DFT results

| Formula | Space group | Theory | Result |
|---|---|---|---|
| monoclinic Ag$_{2}$CdSiSeS$_{3}$ | Cm | r²SCAN | largest component of the Pockels tensor 3.31 pm/V; maximum n³r 52.6 pm/V; largest n³r divided by the dielectric constant along the field 5.59 pm/V |
| orthorhombic magnesium silicon nitride | - | r²SCAN | largest component of the Pockels tensor 1.28 pm/V; maximum n³r 10.8 pm/V; largest n³r divided by the dielectric constant along the field 1.16 pm/V |
| wurtz-stannite Ag$_{2}$CdSiS$_{4}$ | - | r²SCAN | largest component of the Pockels tensor 3.25 pm/V; maximum n³r 47.6 pm/V; largest n³r divided by the dielectric constant along the field 5.31 pm/V |
| triclinic ZnGaAlTeSe$_{3}$ | P1 | r²SCAN and r²SCAN+rVV10 | largest component of the Pockels tensor 4.40 pm/V; maximum n³r 76.8 pm/V; largest n³r divided by the dielectric constant along the field 7.98 pm/V |
| orthorhombic tellurium dioxide | Ima2 | r²SCAN | largest component of the Pockels tensor 5.18 pm/V; maximum n³r 46.8 pm/V; largest n³r divided by the dielectric constant along the field 2.98 pm/V |
| tetragonal yttrium molybdate | P$\bar{4}$2$_{1}$m | r²SCAN | largest component of the Pockels tensor 3.06 pm/V; maximum n³r 17.7 pm/V; largest n³r divided by the dielectric constant along the field 2.16 pm/V |
| monoclinic Zn$_{2}$Sn$_{2}$AsP$_{3}$ | C2 | r²SCAN | largest component of the Pockels tensor 3.24 pm/V; maximum n³r 122 pm/V; largest n³r divided by the dielectric constant along the field 9.05 pm/V |
| HgCd3S4 | P-43m | r²SCAN and r²SCAN+rVV10 | largest component of the Pockels tensor 6.76 pm/V; maximum n³r 106 pm/V; largest n³r divided by the dielectric constant along the field 9.26 pm/V; refractive index 2.501 |
| tetragonal Ag$_{2}$MgSnS$_{4}$ | P$\bar{4}$2m | r²SCAN | largest component of the Pockels tensor 1.34 pm/V; maximum n³r 20.0 pm/V; largest n³r divided by the dielectric constant along the field 2.34 pm/V |
| tetragonal AGGS | I$\bar{4}$ | r²SCAN | largest component of the Pockels tensor 4.59 pm/V; maximum n³r 63.2 pm/V; largest n³r divided by the dielectric constant along the field 7.45 pm/V |
| tetragonal Cd$_{4}$BeTe$_{5}$ | I$\bar{4}$ | r²SCAN and r²SCAN+rVV10 | largest component of the Pockels tensor 5.05 pm/V; maximum n³r 103 pm/V; largest n³r divided by the dielectric constant along the field 9.94 pm/V |
| Ba2YScO5 | Cmc21 | r²SCAN | largest component of the Pockels tensor 1.93 pm/V; maximum n³r 15.5 pm/V; largest n³r divided by the dielectric constant along the field 0.91 pm/V |